DFT results

Q: What does rev-vdW-DF2 give for iridium hexafluoroacetylacetonate Ir(hfac)(CO) adsorbate on the Ir(100) surface (hfac: hexafluoroacetylacetonate) (remark: a bond is so stretched that an adsorbate may be little more than its pieces)?
A: The shortest bond from adsorbate Ir to surface Ir is 2.59 Å, the shortest bond from adsorbate O to surface Ir is 2.01 Å, the shortest bond from adsorbate C to surface Ir is 2.13 Å, the Ir-C bond length within the adsorbate is 1.85 Å, the longest C-O bond length within the adsorbate is 1.38 Å and the longest C-C bond length within the adsorbate is 1.54 Å.